Simulation summary

crystal & space group & system & functional & remark & result \\
\hline
TlMnSbI6 & P312 & - & r2SCAN+rVV10 & - & magnetization M 0.6 μB per atom \\
Ta4Mo & I4/mmm & - & rMS-RPBEl & - & density of states N(E) averaged over approximately EF ± 0.2 eV 1.151 states/eV per atom \\
BaLaNO(100) surface & Pca21 & thickness t = 11.1 Å & HISS & doubtful: it includes the strain energy of another functional's geometry & E_surf 0.7 J/m2 \\
Ca2MgPt2(100) surface & Immm & thickness t = 8.6 Å & DFT-HSE06 & - & vacuum work function 3.1 eV \\
Ti2Pt6Cu3Ag & Cm & - & DFT-PBEsol & - & E_f -0.5 eV/atom \\
Nb5Fe(100) surface & Cmmm & thickness t = 4.5 Å & DFT-PBEsol & - & E_surf 2.3 J/m2 \\
ordered Ge0.5Si6.5C & Cm & - & DFT-r2SCAN & - & length of lattice vector a 12.78 Å; cell length b 7.313 Å; cell parameter along the c axis 6.384 Å \\
SrZnOTe & P63mc & - & N12 & - & average high-frequency dielectric constant 5.935; long-wavelength refractive index n∞ averaged over polarisation directions 2.436 \\
Ta3AlB8 & P6/mmm & neutral O interstitial, 48-atom cell, from the pure elements & r2SCAN+D3(BJ)-ATM & doubtful & formation energy E_f -0.5 eV \\
Zr2TiSe6 & C2/m & - & HSE06+D3 & - & mean nearest-neighbour (NN) distance of zirconium for a coordination number of 6 2.671 Å \\
Hf4AgAu3Cu16 & P-43m & - & MACE-MPA-0 (machine-learned potential) & - & volume 14 Å^3/atom \\
Al2PAs & R-3m & Sb substituting for As, 12.5% Sb & DFT (LDA) & - & density of states N(E) averaged over approximately EF ± 0.4 eV 0.333 states/eV per atom \\
Ge4C(110) surface & C2/m & thickness t = 10.8 Å & BEEF-vdW & doubtful & vacuum work function 4.5 eV \\
Sc3PdGa5 & P-62m & - & DFT-PBEsol & - & elastic tensor component C33 181.0 GPa; elastic tensor component C44 87.67 GPa; νH 0.232 \\
YInSnBr6(11-20) surface & P312 & thickness t = 3.7 Å & DFT-PBEsol & - & E_surf 0.2 J/m2 \\
AuSnSb(001) surface & P213 & thickness t = 13.3 Å & WC & doubtful: it includes the strain energy of another functional's geometry & E_surf 0.6 J/m2 \\